1. NASICON-type As₃NaO₁₂Ti₂: r2SCAN meta-GGA electrons per atom (filled shells, Ti 3d) 1.9, band centre from the valence band top (filled shells, Ti 3d) -3.62 eV, electrons per atom (filled shells, As 4s) 0.5, band centre from the valence band top (filled shells, As 4s) -8.65 eV, electrons per atom (filled shells, As 4p) 1.1, band centre from the valence band top (filled shells, As 4p) -4.89 eV
2. BCoCr (Pnma): r2SCAN meta-GGA electrons per atom (filled shells, Cr 3d) 5.0, band centre from the Fermi level (filled shells, Cr 3d) -2.30 eV, electrons per atom (filled shells, Co 3d) 7.8, band centre from the Fermi level (filled shells, Co 3d) -2.31 eV, electrons per atom (filled shells, B 2p) 2.7, band centre from the Fermi level (filled shells, B 2p) -4.02 eV
3. Cu₁₄NiSn (Amm2): r2SCAN meta-GGA electrons per atom (filled shells, Sn 5p) 3.3, band centre from the Fermi level (filled shells, Sn 5p) -4.66 eV
4. As₇Gd₂Ni₁₂ (P6̄): r2SCAN meta-GGA electrons per atom (filled shells, Gd 5d) 2.5, electrons per atom (filled shells, Gd 4f) 7.1, band centre from the Fermi level (filled shells, Gd 4f) -5.28 eV, electrons per atom (filled shells, Ni 3d) 8.9, band centre from the Fermi level (filled shells, Ni 3d) -2.10 eV, electrons per atom (filled shells, As 4s) 1.6
5. AsAu₃Mg₄ (R3̄m): r2SCAN meta-GGA electrons per atom (filled shells, Au 5d) 9.8, band centre from the Fermi level (filled shells, Au 5d) -5.09 eV, electrons per atom (filled shells, As 4s) 1.9, band centre from the Fermi level (filled shells, As 4s) -11.28 eV, electrons per atom (filled shells, As 4p) 4.6, band centre from the Fermi level (filled shells, As 4p) -3.45 eV
6. BiInO3 (R-3): r2SCAN meta-GGA electrons per atom (filled shells, In 5p) 0.7, band centre from the valence band top (filled shells, In 5p) -3.53 eV, electrons per atom (filled shells, O 2p) 5.0, band centre from the valence band top (filled shells, O 2p) -2.65 eV
7. In₂Pd₂RhSnY₃ (Amm2): r2SCAN meta-GGA electrons per atom (filled shells, Y 4d) 2.0, band centre from the Fermi level (filled shells, Y 4d) -2.29 eV, electrons per atom (filled shells, Rh 4d) 8.5, band centre from the Fermi level (filled shells, Rh 4d) -2.25 eV, electrons per atom (filled shells, Pd 4d) 9.3, band centre from the Fermi level (filled shells, Pd 4d) -3.36 eV
8. FeCr3(PO4)6 (P1): r²SCAN+U electrons per atom (filled shells, Fe 3d) 5.6, band centre from the Fermi level (filled shells, Fe 3d) -5.92 eV, electrons per atom (filled shells, Cr 3d) 3.9, band centre from the Fermi level (filled shells, Cr 3d) -3.83 eV, electrons per atom (filled shells, P 3p) 1.0, band centre from the Fermi level (filled shells, P 3p) -5.39 eV
9. Ba2CoTiO6 (C2/m): r²SCAN+U electrons per atom (filled shells, O 2p) 5.1, band centre from the valence band top (filled shells, O 2p) -2.03 eV
10. Au₃GaMg₂ (P3̄m1): r2SCAN meta-GGA electrons per atom (filled shells, Au 5d) 9.8, band centre from the Fermi level (filled shells, Au 5d) -5.20 eV, electrons per atom (filled shells, Ga 4s) 1.5, band centre from the Fermi level (filled shells, Ga 4s) -6.58 eV, electrons per atom (filled shells, Ga 4p) 2.8, band centre from the Fermi level (filled shells, Ga 4p) -3.95 eV
11. Ba₈Bi₄H₂O (I4/mmm): r²SCAN+rVV10 electrons per atom (filled shells, Ba 5p) 6.0, band centre from the valence band top (filled shells, Ba 5p) -13.66 eV, electrons per atom (filled shells, Bi 6s) 1.8, band centre from the valence band top (filled shells, Bi 6s) -9.54 eV, electrons per atom (filled shells, Bi 6p) 4.8, band centre from the valence band top (filled shells, Bi 6p) -1.03 eV
12. Mg₃Pt₁₂Y (P4/mmm): r2SCAN meta-GGA electrons per atom (filled shells, Y 4d) 2.3, band centre from the Fermi level (filled shells, Y 4d) -3.43 eV, electrons per atom (filled shells, Pt 5d) 9.0, band centre from the Fermi level (filled shells, Pt 5d) -3.24 eV
13. Ir₂SnZr (P6₃/mmc): r2SCAN meta-GGA electrons per atom (filled shells, Sn 5p) 2.7, band centre from the Fermi level (filled shells, Sn 5p) -4.12 eV
14. C₃F₂La₆ (C2/m): r2SCAN meta-GGA electrons per atom (filled shells, F 2p) 5.5, band centre from the Fermi level (filled shells, F 2p) -7.65 eV
15. CmP₃O₉ (C222₁): r2SCAN meta-GGA electrons per atom (filled shells, O 2p) 5.0, band centre from the valence band top (filled shells, O 2p) -3.46 eV
16. Ba2ThPuO6 (C2/m): r²SCAN+U electrons per atom (filled shells, Pu 6d) 1.5, band centre from the valence band top (filled shells, Pu 6d) -3.40 eV, electrons per atom (filled shells, Pu 5f) 4.8, band centre from the valence band top (filled shells, Pu 5f) -1.33 eV, electrons per atom (filled shells, O 2p) 4.9, band centre from the valence band top (filled shells, O 2p) -2.63 eV
17. C₄H₁₀N₈O₈ (P2₁/c): r²SCAN+rVV10 electrons per atom (filled shells, C 2p) 2.8, band centre from the valence band top (filled shells, C 2p) -5.30 eV, electrons per atom (filled shells, H 1s) 0.6, band centre from the valence band top (filled shells, H 1s) -6.20 eV, electrons per atom (filled shells, O 2p) 4.4, band centre from the valence band top (filled shells, O 2p) -3.01 eV
18. InIr₂Mo (P4/mmm): r2SCAN meta-GGA electrons per atom (filled shells, Ir 5d) 8.0, band centre from the Fermi level (filled shells, Ir 5d) -3.22 eV, electrons per atom (filled shells, Mo 4d) 5.1, band centre from the Fermi level (filled shells, Mo 4d) -3.20 eV, electrons per atom (filled shells, In 5s) 1.0, band centre from the Fermi level (filled shells, In 5s) -7.23 eV
19. LaPdSi₃ (P2/m): r2SCAN meta-GGA electrons per atom (filled shells, La 5d) 2.3, band centre from the Fermi level (filled shells, La 5d) -2.60 eV, electrons per atom (filled shells, La 4f) 0.2, band centre from the Fermi level (filled shells, La 4f) -1.96 eV, electrons per atom (filled shells, Pd 4d) 9.2, band centre from the Fermi level (filled shells, Pd 4d) -4.18 eV
20. Ag₂CeCl₈Hg (P2/m): r²SCAN+rVV10 electrons per atom (filled shells, Ag 4d) 9.9, band centre from the valence band top (filled shells, Ag 4d) -1.76 eV, electrons per atom (filled shells, Ce 5d) 1.9, electrons per atom (filled shells, Ce 4f) 1.0, band centre from the valence band top (filled shells, Ce 4f) -1.45 eV, electrons per atom (filled shells, Hg 5d) 9.9
21. KPS₄Yb (Pnma): r²SCAN+rVV10 electrons per atom (filled shells, S 3p) 4.6, band centre from the valence band top (filled shells, S 3p) -4.72 eV
22. Sb₃Te (R3̄m): r²SCAN+rVV10 electrons per atom (filled shells, Te 5p) 4.1, band centre from the Fermi level (filled shells, Te 5p) -3.47 eV
23. SrCu4BiP2 (P4/mmm): r2SCAN meta-GGA electrons per atom (filled shells, Cu 3d) 9.7, band centre from the Fermi level (filled shells, Cu 3d) -3.16 eV, electrons per atom (filled shells, Bi 6s) 1.8, band centre from the Fermi level (filled shells, Bi 6s) -11.17 eV, electrons per atom (filled shells, Bi 6p) 3.7, band centre from the Fermi level (filled shells, Bi 6p) -3.09 eV
24. C₁₀H₁₁ClO₃ (Cc): r²SCAN+rVV10 electrons per atom (filled shells, Cl 3p) 5.1, band centre from the valence band top (filled shells, Cl 3p) -3.32 eV
25. YScCr2B8 (P2/m): r2SCAN meta-GGA electrons per atom (filled shells, Y 4d) 2.1, band centre from the Fermi level (filled shells, Y 4d) -4.09 eV, electrons per atom (filled shells, Sc 3d) 1.7, band centre from the Fermi level (filled shells, Sc 3d) -3.24 eV, electrons per atom (filled shells, Cr 3d) 5.0, band centre from the Fermi level (filled shells, Cr 3d) -2.67 eV
26. C₂₈H₂₆N₄O₁₀S₂ (P1̄): r²SCAN+rVV10 electrons per atom (filled shells, N 2p) 3.3, band centre from the valence band top (filled shells, N 2p) -5.28 eV, electrons per atom (filled shells, S 3p) 3.8, band centre from the valence band top (filled shells, S 3p) -3.62 eV
27. Ga₄Ti₃Zr₂ (P2₁/c): r2SCAN meta-GGA electrons per atom (filled shells, Zr 4d) 3.0, band centre from the Fermi level (filled shells, Zr 4d) -1.61 eV, electrons per atom (filled shells, Ti 3d) 2.8, band centre from the Fermi level (filled shells, Ti 3d) -1.27 eV, electrons per atom (filled shells, Ga 4s) 1.1, band centre from the Fermi level (filled shells, Ga 4s) -6.57 eV
28. GePtZr₂ (P2₁/m): r2SCAN meta-GGA electrons per atom (filled shells, Ge 4p) 3.2, band centre from the Fermi level (filled shells, Ge 4p) -2.95 eV
29. CNb₂Ni₂Ti₂ (I4̄m2): r2SCAN meta-GGA electrons per atom (filled shells, C 2p) 3.3, band centre from the Fermi level (filled shells, C 2p) -3.91 eV
30. Ti4NbN4 (I4/m): r2SCAN meta-GGA electrons per atom (filled shells, Ti 3d) 2.6, band centre from the Fermi level (filled shells, Ti 3d) -3.35 eV, electrons per atom (filled shells, Nb 4d) 3.8, band centre from the Fermi level (filled shells, Nb 4d) -2.79 eV, electrons per atom (filled shells, N 2p) 4.2, band centre from the Fermi level (filled shells, N 2p) -5.52 eV
31. Rh₅Te₈ (P3̄m1): r2SCAN meta-GGA electrons per atom (filled shells, Rh 4d) 8.4, band centre from the Fermi level (filled shells, Rh 4d) -2.76 eV, electrons per atom (filled shells, Te 5s) 1.8, band centre from the Fermi level (filled shells, Te 5s) -11.78 eV, electrons per atom (filled shells, Te 5p) 4.0, band centre from the Fermi level (filled shells, Te 5p) -3.57 eV
32. CoGaTeO6 (C2/c): r²SCAN+U electrons per atom (filled shells, Te 5s) 0.7, band centre from the valence band top (filled shells, Te 5s) -9.60 eV, electrons per atom (filled shells, Te 5p) 1.2, band centre from the valence band top (filled shells, Te 5p) -5.37 eV, electrons per atom (filled shells, O 2p) 5.0, band centre from the valence band top (filled shells, O 2p) -2.66 eV